DFT results

B3LYP-D4/C-PCM gives the first transition state in the aqueous cleavage of the Si-O bond of Si(OH)3-OSn(OH)3 (a cluster model of a silicate of Sn) by acid hydrolysis with H3O⁺ (3 further explicit waters, etchant at 1 mol/L, associative path; at this point: Si-O forms) a distance between the central Si and the leaving O of 1.736 Å, a magnitude of the imaginary wavenumber of 119 cm^-1, an incipient Si–O bond length of 2.260 Å and an angle θ between the incipient bond and the bond to the leaving group (LG) of 177 deg.
HSE06 predicts that an O vacancy near the interface of amorphous SiO2 on amorphous InGaZnO4 (2.2 Å into the amorphous InGaZnO4 from interface 1, total charge +2, reaction: H in the O vacancy + H on a nearby anion → the vacancy + H2) (remark: one path at one site in one model; not checked against measurements) has an activation energy of the forward reaction of 1.09 eV, a back-reaction barrier, Eb,rev of 0.39 eV and an energy difference between final and initial states, E_f − Ei of 0.71 eV.